Compound & Symmetry & Case & Functional & Remark & Result \\
\hline
Fe3PbGe2 & P6/mmm, No. 191 & - & DFT (PBEsol) & doubtful: the cell and its end members may not have kept one structure & mixing energy relative to FeGe and FePb in the P6/mmm structure 9.962 meV atom⁻¹ \\
TiVRuSn & F-43m, No. 216 & (110) surface plane, 11.1 Å film & DFT (PBEsol) & - & surface energy σ 2.0 J/m² \\
Mn4GeS8 & F-43m & (001) surface, 13.9 Å film & HSE06 hybrid DFT & - & WF 5.4 eV \\
NaO2Cl & C2/c & (010) surface, 12.9 Å film & r2SCAN+rVV10 & - & ionization energy 4.5 eV \\